Simulation summary

* F on O's site in amorphous Ga-Zn oxide (Ga:Zn = 1:2), Fermi level at the conduction band minimum, against ½F2 and ½O2: DFT (r2SCAN) (remark: a learned potential made the glass; not checked against measurements; some of its traps are shallow in r2SCAN, and may ionise in a larger cell) standard deviation over sites of the formation energy (charge -1) 0.42 eV